DFT results

| formula | space group | system | functional | result |
|---|---|---|---|---|
| CdSrPBr | R3m | - | GGA-PBEsol | computed band gap 1.29 eV |
| Ga3InN3Sb | Cm, No. 8 | -2.4% biaxial strain parallel to (001) | AM05 | volume 18.6 Å³ per atom |